Computed values

DFT-r2SCAN predicts that the point defect Ta_V in TiVO4 [P-42_1m, no. 113] (1 in 4) has a lattice constant a of 4.592 Å, a length of lattice vector c of 5.935 Å, a ⟨dNN⟩ (dopant site, 6-fold coordination) of 1.979 Å and a relative variation of the volume per atom of 3.055 %.
r²SCAN+D3(BJ) predicts that Janus SnSSe [P3m1, no. 156] has a lattice constant a of 3.743 Å, a length of lattice vector c of 6.084 Å, a density ρ of 5.169 g/cm3, an average nearest-neighbor distance ⟨dNN⟩ of 2.628 Å and a mean interlayer d-spacing of 6.084 Å.